First-principles data

[r2SCAN] SrPdCd2 (Cmcm): r.m.s. amplitude of vibration of strontium parallel to the a axis at 298 K = 0.117 angstrom, rms displacement of Sr along the b axis at 298 K = 0.102 angstrom, root mean square atomic displacement (Sr, ∥ c, 298 K) = 0.128 angstrom, r.m.s. amplitude of vibration of palladium parallel to the a axis at 298 K = 0.110 angstrom, rms displacement of Pd along the b axis at 298 K = 0.110 angstrom, root mean square atomic displacement (Pd, ∥ c, 298 K) = 0.122 angstrom
[r2SCAN] Rb2Al2Si3O10 (Fdd2): r.m.s. amplitude of vibration of silicon parallel to the a axis at 298 K = 0.089 angstrom, rms displacement of Si along the b axis at 298 K = 0.087 angstrom, root mean square atomic displacement (Si, ∥ c, 298 K) = 0.083 angstrom, r.m.s. amplitude of vibration of oxygen parallel to the a axis at 298 K = 0.121 angstrom, rms displacement of O along the b axis at 298 K = 0.115 angstrom, root mean square atomic displacement (O, ∥ c, 298 K) = 0.119 angstrom
[r2SCAN] Sr(OH)Br (C2/m): r.m.s. amplitude of vibration of strontium parallel to the a axis at 298 K = 0.146 angstrom, rms displacement of Sr along the b axis at 298 K = 0.116 angstrom, root mean square atomic displacement (Sr, ∥ c, 298 K) = 0.124 angstrom, r.m.s. amplitude of vibration of oxygen parallel to the a axis at 298 K = 0.132 angstrom, rms displacement of O along the b axis at 298 K = 0.124 angstrom, root mean square atomic displacement (O, ∥ c, 298 K) = 0.143 angstrom
[r2SCAN+rVV10] ZnIn4P4S (R3m): root mean square atomic displacement (Zn, ∥ c, 298 K) = 0.100 angstrom, rms thermal displacement of Zn atoms normal to the c axis at 298 K = 0.132 angstrom, root mean square atomic displacement (In, ∥ c, 298 K) = 0.104 angstrom, rms thermal displacement of In atoms normal to the c axis at 298 K = 0.101 angstrom, root mean square atomic displacement (P, ∥ c, 298 K) = 0.096 angstrom, rms thermal displacement of P atoms normal to the c axis at 298 K = 0.096 angstrom